reaction Sc(Me-amd)Cp2(g) + 2 SiHCl3(g) → ScSi(s) + SiCl4(g) + 5/2 CpH(g) + 1/4 C2H2(g) + HCN(g) + 5/4 H2(g) + 1/2 N2(g) + 2 HCl(g), Me-amd: N,N'-dimethylacetamidinate | r²SCAN+rVV10//rev-vdW-DF2 (remark: this method missed its lab check, putting depositions too far uphill) | electronic reaction energy 8.21 eV | reaction free energy with each gas at 1 bar (200 °C) 4.04 eV | reaction free energy with each gas at 1 bar (300 °C) 3.29 eV | reaction free energy with each gas at 1 bar (400 °C) 2.55 eV